crystal	space group	case	functional	remark	highest-frequency Γ mode without LO–TO splitting [cm⁻¹]
MnAlF<sub>5</sub>	Immm, No. 71	(100)-plane biaxial strain: +2.4%	DFT (PBEsol)	without LO-TO splitting	705